Simulation summary

DD-r2SCANH with spin-orbit coupling run on Ba3Si4P6 in P21/m, no. 11 finished: calculated VBM–CBM gap = 1.2 eV
r2SCAN run on HfZr3C2 in R-3m finished: calculated VBM–CBM gap = 0.0 eV